Compound & Space group & Case & Functional & Remark & Result \\
\hline
Cu2NiTiO4 & C2/m & - & r2SCAN+U & - & lowest optical phonon frequency at Γ 77 1/cm \\
orthorhombic Nd14Cu2P6S7 & Pmmm & - & r2SCAN, for the best-conducting or the mean polarisation & above a zero of ε1 at 1.96 eV that is too damped to count & lowest plasmon energy for the most conductive or the average polarisation 15.77 eV \\
CaCu2Si & P63/mmc & (0001) surface & r²SCAN & - & surface energy σ 1.00 J m⁻² \\
cubic Ra2Sn & Fm-3m & - & G0W0@r2SCAN (with r2SCAN's spin-orbit coupling added) & - & calculated Eg^dir (G0W0+SOC) 0.48 eV; calculated difference between the direct and fundamental band gaps (G0W0+SOC) 0.25 eV \\
orthorhombic LuYGaSbO7 & Imma & - & G0W0 with spin-orbit coupling & - & calculated band gap 5.01 eV \\
cubic MgSc3N3 & I-43m & - & r²SCAN & - & modulus of elasticity in shear 107 GPa; Young's modulus of elasticity 257 GPa \\
(201)-oriented tetragonal CuAu2TaTe4 surface & P-42c & - & r²SCAN & may be polar & surface energy σ 0.46 J m⁻² \\
hexagonal Al5Nb3O12 & P63/mmc & - & r2SCAN+rVV10 & - & magnetic moment per atom 0.00 μB/atom \\